DFT results

Crystal	Space group	Case	Method	Remark	Magnetic moment [μ_B/atom]
Fe3S4V2	Cm	-	DFT-r2SCAN	doubtful	0.71
CeLi3Sb2	P-3m1	-	LDA+U	-	0.17
CuK2S4V	Fddd	(1 0 0)-oriented surface, 6.7 Å thin film	DFT-r2SCAN	-	0.10
Co2CuRu	I-4m2	(1 0 0)-oriented surface, 3.5 Å thin film	DFT-HSE06	-	1.56
Ag2Co2Cu	-	slab cut parallel to the (001) plane, thickness: approx. 11 Å, indexing: ordered cell, substitution: Ni for outermost Ag	DFT-HSE06	-	1.00
Ag2Cu3	-	slab cut parallel to the (101) plane, ≈8 Å thick, Ag → Ti substitution at the outermost Ag sites	DFT-PBEsol	-	0.09
NaCl-type NNd	-	(1 1 0)-oriented surface, 8.8 Å thin film	DFT (LDA)	-	1.49
Ti2Pt3Zn	C2/m	(100) surface, 8.2 Å film	HSE12	-	0.09
Fe2Ir	C2/m	(0 0 1)-oriented surface, 5.8 Å thin film	DFT-HSE06	-	2.54
V2W5	-	slab cut parallel to the (001) plane, thickness ≈ 14 Å, indexed as {310} in the underlying cubic cell, Cr substituted for the outermost W	DFT-r2SCAN	doubtful	0.23
CoPt3	I4/mmm	(1 0 0)-oriented surface, 5.7 Å thin film	r²SCAN+rVV10	-	0.78
CoRh2W	Ama2	(0 1 0)-oriented surface, 9.2 Å thin film	DFT-PBEsol	doubtful	0.13